DFT results

Q: What does hybrid DFT (HSE06) give for Tl₃AsS₃ in R3m?
A: The theoretical VBM–CBM gap is 1.50 eV.

Q: What does hybrid DFT (HSE06) give for TaLuCaN₃ in C2/m?
A: The theoretical VBM–CBM gap is 0.00 eV.